Simulation summary

Within WC, alpha-PbO$_2$ (-0.8% uniaxial strain along [001]) is found to have a calculated bandgap energy of 0.0 eV. In the lab, unstrained PbO2 (β, P42/mnm) shows an optical gap of 1.7 eV.